{"compound": "CaZr2Ir2", "space_group": "I4/mmm, No. 139", "system": "(001) in-plane biaxial strain of -1.5%", "method": "LAK", "density of states N(E) averaged over approximately E_F ± 0.2 eV [states/eV per atom]": 0.666, "strain energy per atom [meV atom⁻¹]": 5.176, "direction-averaged in-plane stress σ_ip (positive for tension) [GPa]": -2.487}
{"compound": "Ti2Os", "space_group": "P-3m1, No. 164", "method": "HSE06", "density of states N(E) averaged over approximately E_F ± 0.2 eV [states/eV per atom]": 0.338, "near-E_F spin polarization [%]": 23.04, "isotropic shear modulus μ (Hill approximation) [GPa]": 97.03, "Young's modulus (Voigt–Reuss–Hill average) [GPa]": 253.2, "elastic stiffness constant C11 [GPa]": 344.3, "elastic stiffness constant C12 [GPa]": 145.6}
{"compound": "Mg4Pt3AuGa2", "space_group": "C2", "system": "+1% biaxial strain in the (001) plane", "method": "r2SCAN", "density of states N(E) averaged over approximately E_F ± 0.2 eV [states/eV per atom]": 0.298, "strain energy per atom [meV atom⁻¹]": 1.836, "direction-averaged in-plane stress σ_ip (positive for tension) [GPa]": 1.634}
{"compound": "Ga2PN", "space_group": "P4/mmm, No. 123", "system": "(001) in-plane biaxial strain of -2.4%", "method": "OFR2", "density of states N(E) averaged over approximately E_F ± 0.2 eV [states/eV per atom]": 0.377, "⟨v_F⟩ [10⁵ m/s]": 5.621, "strain energy per atom [meV atom⁻¹]": 14.85, "direction-averaged in-plane stress σ_ip (positive for tension) [GPa]": -7.952}
{"compound": "Pd4S", "space_group": "P-42_1c, No. 114", "system": "under uniaxial strain of +3.6% in the [100] direction", "method": "mBEEF", "density of states N(E) averaged over approximately E_F ± 0.2 eV [states/eV per atom]": 0.533}
{"compound": "Ta2NbWRu2", "space_group": "Cmmm, No. 65", "method": "r2SCAN+SOC", "density of states N(E) averaged over approximately E_F ± 0.2 eV [states/eV per atom]": 0.637}
{"compound": "Nb3MoRu2", "space_group": "Cmmm", "method": "r2SCAN", "density of states N(E) averaged over approximately E_F ± 0.2 eV [states/eV per atom]": 0.679, "directionally averaged bare plasma frequency [eV]": 4.482, "mean ρ_0 × λ over crystal directions [10⁻¹⁶ Ω m²]": 12.14}
{"compound": "Zr3Mg", "space_group": "Pmmm, No. 47", "system": "fixed Zr3Zn cell", "method": "r2SCAN-L", "density of states N(E) averaged over approximately E_F ± 0.2 eV [states/eV per atom]": 1.014}
{"compound": "Hg4S3Se", "space_group": "I4/mmm, No. 139", "method": "AM05", "density of states N(E) averaged over approximately E_F ± 0.2 eV [states/eV per atom]": 0.476}
{"compound": "PdSi2", "space_group": "Fm-3m", "system": "on the lattice of PdAl2", "method": "r2SCAN", "density of states N(E) averaged over approximately E_F ± 0.2 eV [states/eV per atom]": 0.308, "⟨v_F⟩ [10⁵ m/s]": 8.453}
{"compound": "ε-Ag3Sn", "space_group": "Pmmn, No. 59", "method": "rev-vdW-DF2", "density of states N(E) averaged over approximately E_F ± 0.2 eV [states/eV per atom]": 0.267}
{"compound": "Zr2N", "space_group": "P-3m1, No. 164", "method": "HSE12s", "density of states N(E) averaged over approximately E_F ± 0.2 eV [states/eV per atom]": 0.664, "⟨v_F⟩ [10⁵ m/s]": 3.263}
{"compound": "Ag2Se", "space_group": "P-3m1, No. 164", "method": "rSCAN", "density of states N(E) averaged over approximately E_F ± 0.2 eV [states/eV per atom]": 0.166, "⟨v_F⟩ [10⁵ m/s]": 3.696}
{"compound": "WPd3", "space_group": "I4/mmm, No. 139", "system": "fixed NbPd3 cell", "method": "PBEsol", "density of states N(E) averaged over approximately E_F ± 0.2 eV [states/eV per atom]": 0.689, "⟨v_F⟩ [10⁵ m/s]": 3.749}
{"compound": "Hf3MoIr2", "space_group": "Cmmm, No. 65", "method": "r2SCAN", "density of states N(E) averaged over approximately E_F ± 0.2 eV [states/eV per atom]": 0.391}
{"compound": "Pt3Au2", "space_group": "P-3m1, No. 164", "method": "r2SCAN", "density of states N(E) averaged over approximately E_F ± 0.2 eV [states/eV per atom]": 0.887}
{"compound": "Sc2HfTe4", "space_group": "Cmmm, No. 65", "method": "AM05", "density of states N(E) averaged over approximately E_F ± 0.2 eV [states/eV per atom]": 0.602}
{"compound": "TaWSi2", "space_group": "Amm2", "method": "HSE03", "density of states N(E) averaged over approximately E_F ± 0.2 eV [states/eV per atom]": 0.422, "⟨v_F⟩ [10⁵ m/s]": 4.285}
{"compound": "BaRh3Sn2", "space_group": "P6/mmm", "method": "r2SCAN", "remark": "doubtful: the k-mesh, or the interpolation on it, may be too coarse", "density of states N(E) averaged over approximately E_F ± 0.2 eV [states/eV per atom]": 0.305}
{"compound": "HfLiNi", "space_group": "I4mm", "method": "r2SCAN+rVV10", "density of states N(E) averaged over approximately E_F ± 0.2 eV [states/eV per atom]": 0.386, "⟨v_F⟩ [10⁵ m/s]": 4.437, "directionally averaged bare plasma frequency [eV]": 3.870, "intraband plasma energy for polarisation parallel to the basal plane [eV]": 4.060, "free-carrier plasma energy in the c direction [eV]": 3.459, "mean ρ_0 × λ over crystal directions [10⁻¹⁶ Ω m²]": 15.99}
{"compound": "Ni2Cu2Al", "space_group": "I4/mmm", "system": "+2% biaxial strain in the (001) plane, other dimensions held", "method": "PBEsol", "density of states N(E) averaged over approximately E_F ± 0.2 eV [states/eV per atom]": 0.468, "strain energy per atom [meV atom⁻¹]": 10.03, "direction-averaged in-plane stress σ_ip (positive for tension) [GPa]": 6.727}
{"compound": "Ti3Fe2Zn", "space_group": "P4/mmm, No. 123", "method": "r2SCAN+rVV10", "density of states N(E) averaged over approximately E_F ± 0.2 eV [states/eV per atom]": 0.344}
{"compound": "LuTaC2", "space_group": "R-3m", "method": "r2SCAN+SOC", "density of states N(E) averaged over approximately E_F ± 0.2 eV [states/eV per atom]": 0.136}
{"compound": "Ge2S3Te", "space_group": "P3m1, No. 156", "system": "fixed Hf2S3Te cell", "method": "rVV10", "remark": "doubtful: this method may have relaxed the cell to another structure than the given one", "density of states N(E) averaged over approximately E_F ± 0.2 eV [states/eV per atom]": 0.554}